PBEsol gives a neutral N interstitial in δ′-NbN (space group P63/mmc) (36-atom cell, Nb-rich) a formation enthalpy of 6.77 eV.
LDA gives neutral antisite Mo on the W sublattice in MoWS₂Te₂ (space group P-6m2) (24-atom supercell, elemental reference states) (remark: doubtful: it includes the strain energy of another functional's geometry) a formation enthalpy of -0.23 eV.
PET-OMat-S+D3(BJ) (machine-learned potential) gives a neutral Zn-site vacancy (site 1 of 2) in Zn₂CdMgS₄ (space group P3m1) (32-atom supercell, elemental reference states) a formation enthalpy of 4.03 eV.
r²SCAN+D3(BJ) predicts that neutral F in an interstitial position in SnSSe (space group P3m1) (24-atom supercell, elemental reference states) (remark: doubtful: it includes the strain energy of another functional's geometry) has a formation enthalpy of -1.19 eV.
PBEsol gives neutral antisite Ge on the Cr sublattice in a sheet of GeCr₂SiSe₆ (30-atom supercell, elemental reference states) (remark: doubtful: it includes the strain energy of another functional's geometry) a formation enthalpy of 0.71 eV.
PBE predicts that a neutral O-site vacancy in AlScLa₂O₆ (space group R-3) (30-atom supercell, elemental reference states) has a formation enthalpy of 6.20 eV.
PBE+D2 predicts that neutral O in an interstitial position in B₃NP₂ (space group Imm2) (30-atom supercell, elemental reference states) (remark: doubtful: it includes the strain energy of another functional's geometry) has a formation enthalpy of 0.70 eV.
PBE+D3(BJ) predicts that neutral antisite Bi on the Se sublattice (site 2 of 3) in bismuth(III) selenide (Bi₂Se₃) (space group Pnma) (40-atom supercell, Bi-rich conditions) has a formation enthalpy of 0.96 eV.
r2SCAN gives neutral antisite Sc on the Ru sublattice in RuSc (space group R-3m) (Sc-rich chemical potentials, 32 atoms per supercell, biaxial ε∥ = +2% in (111)) (remark: doubtful: it includes the strain energy of another functional's geometry) a formation enthalpy of -0.40 eV.
PBE gives neutral H in an interstitial position in enargite-type copper thiophosphate (32-atom supercell, elemental reference states) (remark: doubtful: it includes the strain energy of another functional's geometry) a formation enthalpy of 1.55 eV.
PET-OMat-S (machine-learned potential) gives a neutral Hf-site vacancy in hafnium titanate (HfTiO₄) (space group I-4m2) (30-atom supercell, elemental reference states) a formation enthalpy of 16.51 eV.
LAK predicts that neutral H in an interstitial position in Hf₅CN₄ (space group I4/m) (30-atom supercell, elemental reference states) (remark: doubtful: it includes the strain energy of another functional's geometry) has a formation enthalpy of 1.48 eV.